compound  case  theory  remark  result
amorphous In-Zn-O with In:Zn = 5:1  In atom (bonded to 6 O at 2.11 to 2.42 Å), melt-quench model no. 4, without defects  r2SCAN with semicore states  such values missed their lab check, which had only other elements; a learned potential made the glass  ¹¹⁵In nuclear quadrupole coupling constant (C_Q) 196 MHz
In-Ga-Zn oxide (amorphous, 3:2:1 metal atomic ratio)  In atom (bonded to 5 O; 3.75 Å from the defect) at an O vacancy holding two H (charge +2; as one H on metal and a hydroxyl; the missing O was bonded to 3 In and 1 Ga; nearest metals In at 2.1 Å, In at 2.2 Å, Ga at 2.4 Å, In at 2.4 Å and Ga at 3.7 Å)  HSE06 on r2SCAN geometries  such values missed their lab check, which had only other elements; a learned potential made the glass  ¹¹⁵In nuclear quadrupole coupling constant (C_Q) 241 MHz
amorphous In-Ga-O with In:Ga = 2:1  In atom (with a share of the trapped electrons; neighbours O at 2.09, 2.23, 2.31 and 2.49 Å; nearest metal Ga at 3.34 Å; 3.39 Å from the defect) at interstitial H (charge -1; as a hydroxyl; nearest metals Ga at 2.6 Å, In at 2.7 Å, In at 2.7 Å, In at 2.8 Å and Ga at 3.0 Å)  HSE06 on r2SCAN geometries  such values missed their lab check, which had only other elements; a learned potential made the glass; it may ionize in a larger cell; metals trap two of the electrons, and in HSE06 such forms are almost never as stable as charge +1; the sign means little, as η is near 1  ¹¹⁵In nuclear quadrupole coupling constant (C_Q) 230 MHz; electric field gradient asymmetry parameter 1